DFT results

| compound | space group | case | functional | remark | result |
|---|---|---|---|---|---|
| first transition state in the aqueous cleavage of the Si-O bond of Si(CH3)3-OSi(OH)3 (a cluster model of a silylated oxide or low-k film) by HF with acetic acid | - | 3 further explicit waters, etchant at 1 mol/L, its parts already together, associative path; at this point: Si-F forms and 2 H transfers | B3LYP-D4/C-PCM | - | Si–O(leaving group) distance 1.897 angstrom; imag. freq. (abs. value) 300 cm-1; silicon–fluorine separation along the forming bond 1.945 angstrom; angle between the incoming and leaving groups at the reaction center 177 degrees |
| TiN(001)–amorphous Al2O3–TiN(001) junction with O added at an areal density of 5.2 nm⁻² | - | model's 39 Ti atoms bonded to six N in the electrode in a stack | PBEsol on r2SCAN geometries | atoms' shifts narrowly missed their lab check; one small model of the interface; the stack has a lower, rebuilt form | mean Ti 2p binding energy minus its electrode-interior mean in the initial-state picture 0.09 eV; lowest Ti 2p binding energy shift in the initial-state approximation, relative to the average binding energy in the electrode interior -0.06 eV; maximum initial-state ΔEB(Ti 2p) relative to the mean EB inside the electrode 0.27 eV |
| Ni solute at the Σ19(116)[1-10] symmetric tilt GB in bcc Mo | - | taking the place of molybdenum atoms, 1.63 solute atoms per square nanometre | r2SCAN + Landauer transport | this method missed its lab check on pure metals' clean boundaries; may not be converged | additional specific resistance due to the solute -0.086 fΩ m²; specific resistance 0.765 fΩ m²; electron reflection coefficient R (mean) 48.6 %; G/A (Landauer) 0.6348 ×10¹⁵ S/m² |
| pseudomorphic Mo on Al(100) | - | - | PBEsol | the same calculation in r2SCAN+rVV10 missed its lab check on wetting | formation energy per atom of monolayer 1 relative to the unstrained bulk metal (negative = wetting) 1.17 eV; surface energy change Δγ at 1 ML, with the film metal referenced to its bulk 2.33 J/m2; binding energy per atom of the first monolayer relative to free atoms (positive = bound) 5.95 eV; energy per film atom to move the first monolayer from on top of the substrate to just below its top layer -1.01 eV |
| α-PbO2-type TiO2 with 2 Dy for Ti and 1 O vacancy in 8 formula units | - | lowest arrangement found, stress-free | LDA | the same calculation in r2SCAN+rVV10 missed its lab check; the α-PbO2-type cell is probably only metastable; the α-PbO2-type cell is partly reconstructed; these methods wrongly put other TiO2 phases below rutile; the α-PbO2-type cell's phonons weren't tested | ΔE_tot w.r.t. the rutile-type phase -142.7 meV per formula unit |
| WC | P-6m2 | vacancy-assisted Ru migration, occupying the W lattice site, associated with a missing W atom | RPBE on r2SCAN geometries | the same calculation in r2SCAN missed its lab check | extrinsic diffusion activation energy (fixed vacancy concentration) 3.65 eV |
| gas-phase dissociative ionization e⁻ + IrCp(C2H4)(CO) → IrCp(CO)⁺ + C2H4 + 2 e⁻ | - | - | ωB97M-V//ωB97X-D3(BJ) | not checked against measurements | thermodynamic energy threshold E_thr at 0 K 9.46 eV |
| the gas-phase ligand exchange AlF3 + SiH2Cl2 → AlClF2 + SiH2ClF | - | - | ωB97X-D3(BJ) | - | interatomic distance R(Al-Cl) of the newly created bond in the first product 2.06 angstrom; Mayer bond order (MBO) of the newly formed Al–Cl bond in the first product 1.27; partial atomic charge (Hirshfeld) on Al in product 1 0.75 e; length of the new silicon–fluorine bond in the second reaction product 1.59 angstrom; Mayer bond order (MBO) of the newly formed Si–F bond in the second product 1.11; Hirshfeld charge of the silicon atom in the second product 0.44 e |
| a-SiO2 slab with 4.1 surface OH per nm² | - | WF6 adsorbed, simulation cell cross-section 1.45 nm² | r2SCAN+rVV10 | not checked against measurements; one patch of a glass that a learned potential made; the slab has a lower form | adsorption energy for molecular (undissociated) adsorption, negative if favourable -0.57 eV |
| tBuNH2 adsorbed on bare Si(100), with buckled dimers (p(2×2)) | - | coverage 0.85 per nm², intact | r2SCAN+rVV10 | - | Bader charge on the adsorbate (net, positive for electron loss) -0.03 e; adsorption-induced vacuum level shift -1.15 eV |
| gaseous Mo(CO)⁺ | - | sextet, cation of: carbonylmolybdenum | ωB97X-D3(BJ) | - | ZPE 0.193 eV |
| gaseous SiMe2(nPr) | - | name: dimethyl(propyl)silicon | binary-encounter-Bethe (BEB) theory on Hartree-Fock orbitals with an ωB97M-V threshold | not checked against measurements | k_ion (Maxwellian electrons, kBT = 2 eV) 8.4e-16 m³/s; k_ion (Maxwellian electrons, kBT = 3 eV) 4.7e-15 m³/s; k_ion (Maxwellian electrons, kBT = 5 eV) 2.6e-14 m³/s; k_ion (Maxwellian electrons, kBT = 10 eV) 1.3e-13 m³/s |